When Tl<sub>2</sub>MnSnS<sub>4</sub> (#121) is calculated with CAM-B3LYP (remark: doubtful: the result may have an error that comes from the set-up or the analysis), the largest local magnetic moment (spin contribution) is 4.512 μB.